DFT results

Compound; Space group; Case; Method; Remark; Result; expt.
MgLu2GeO6; R-3; -; r²SCAN; -; hole eff. mass (directional harmonic avg.) 2.040 m_0; -
Au5Cd; P-62m; -; PBEsol; -; room-temperature resistivity 4.4 μΩ-cm; -
In2Te3; I41md; -; PET-OMat-S (machine-learned potential); -; heat of formation -0.32 eV per atom; In2Te3 (ZnS type, F-43m): formation enthalpy -199 kJ/mol (298 K)
AgBO2; C2/c; -; MACE-MPA-0+D3(BJ) (machine-learned potential); without LO-TO splitting; highest phonon wavenumber at q = 0 (without LO–TO splitting) 1070 cm-1; -
ZnIn2SiN4; I-42m; -; PBEsol; -; atomic volume 12.7 A^3/atom; -
CaSn2; Cmcm; -; HISS; without LO-TO splitting; highest phonon wavenumber at q = 0 (without LO–TO splitting) 209 cm-1; -
BiNbO4; C2/c; +2% biaxial strain in (001), no Poisson relaxation; HSE06; -; lowest ω_opt(Γ) (< 0 if imaginary) 18.63 cm-1; -
NaAg3SnSe4; P-43m; -; evGW0@r²SCAN; -; calculated band gap Eg 1.46 eV; -
BaAg2Si2; I4/mmm; biaxially strained by +1% in the (110) plane; optB88-vdW; -; "density of states within about 0.2 eV of the Fermi energy 0.372 states/eV per atom; strain-induced change in total energy 1.583 meV per atom; avg. in-plane stress (+ = tension) 1.166 GPa"; -
AgHg2GaS4; I-42m; +2% biaxial strain in (001), no Poisson relaxation; r²SCAN; -; lowest ω_opt(Γ) (< 0 if imaginary) 25.54 cm-1; -
Hf2ZrS4Te2; P3m1; at 1 GPa; SCAN+rVV10; -; atomic volume 24.2 A^3/atom; -
rhombohedral perovskite LaCuO3; -; +2.4% [0001] uniaxial strain; r²SCAN+SOC; -; "density of states within about 0.2 eV of the Fermi energy 0.261 states/eV per atom; strain-induced change in total energy 4.293 meV per atom; stress along the uniaxial loading direction (positive for tension) 4.980 GPa"; -
CsAlC2O6; R-3; -; PBEsol; -; "C44 16.67 GPa; νH 0.281; longitudinal sound speed in the polycrystalline material 5.447 km s⁻¹; S-wave velocity of the polycrystalline material 3.008 km s⁻¹; Debye temperature (elastic) 424.3 K"; -
In3Al2P2Sb3; R3m; at the lattice parameters of In3Ga2P2Sb3; r²SCAN; without LO-TO splitting; highest phonon wavenumber at q = 0 (without LO–TO splitting) 344 cm-1; -
In6NP4As; R3; -; LDA; -; heat of formation -0.17 eV per atom; -
lithium niobate-type ZnGeO3; -; -; LDA; doubtful: it includes the strain energy of another functional's geometry; heat of formation -1.85 eV per atom; -
VCuAu2; I-4m2; -; MACE-MPA-0 (machine-learned potential); not the ground state; heat of formation 0.07 eV per atom; -
Sc2Zr2O7; Fd-3m; -; PBEsol; -; calculated band gap Eg 1.72 eV; -
2H-YCuO2; -; -1.6% [0001] uniaxial strain; r²SCAN+D3(BJ)-ATM; without LO-TO splitting; highest phonon wavenumber at q = 0 (without LO–TO splitting) 760 cm-1; -
scheelite-type YVO4; -; biaxially strained by -3% in the (100) plane; HSE06; -; calculated Eg^dir 4.266 eV; unstrained YVO4 (I41/amd): optical gap 4.0 eV (absorption edge, approximate)
La2Y2PSbBi2; P2/m; -; r²SCAN; -; density of states within about 0.4 eV of the Fermi energy 0.149 states/eV per atom; -
MgZnY4O8; F-43m; -; PBEsol; -; heat of formation -3.04 eV per atom; -
Ga2AlPAs2; Cm; -; SOGGA11; -; atomic volume 22.0 A^3/atom; -
Ga2Sb4N3As3; Pmm2; -; r²SCAN; -; heat of formation 0.43 eV per atom; -
Hf2Zr2CN3; Pmm2; -; LAK; -; density of states within about 0.2 eV of the Fermi energy 0.293 states/eV per atom; -
CaPdAgZn; R3m; -; PBEsol; -; "direction-averaged ρλ 11.49 10⁻¹⁶ Ω m²; ab-plane ρ × λ 9.767 10⁻¹⁶ Ω m²; (ρλ)_c 17.75 10⁻¹⁶ Ω m²; νH 0.297; longitudinal sound speed in the polycrystalline material 3.671 km s⁻¹; S-wave velocity of the polycrystalline material 1.972 km s⁻¹"; -
PtNO2F6; Cmmm; -; r²SCAN+D3(BJ); doubtful: two programs disagree under rVV10; unit-cell edge length a 6.661 Å; -
Ga2Al2AsSb3; P3m1; -; PET-MAD-S 1.6 (machine-learned potential); -; "shear modulus (VRH average) 30.51 GPa; E_VRH 76.81 GPa; C11 95.89 GPa; C12 35.02 GPa; C13 24.85 GPa; C33 117.1 GPa"; -
AlGeO3; P-31m; -; PBEsol; -; "hole eff. mass (directional harmonic avg.) 0.648 m_0; shear modulus (VRH average) 71.57 GPa; E_VRH 182.9 GPa; C11 312.4 GPa; C12 86.53 GPa"; -
HfTaCu; P4/mmm; -; PET-OMat-S (machine-learned potential); -; atomic volume 17.5 A^3/atom; -
RbCrSe2; R3m; -; r²SCAN+rVV10; -; atomic volume 26.3 A^3/atom; -
MnNiIrSn; Pmmm; -; MS-B86bl; -; atomic volume 14.6 A^3/atom; -